First-principles data

Cs₂NH₅ in Cm | sX-LDA | calculated smallest direct gap 3.292 eV | hole mass (harmonic mean over directions) 1.264 m_e
CaFAt in P4/nmm, ultrathin sheet, 1 monolayer | HSEsol | calculated band gap 4.1 eV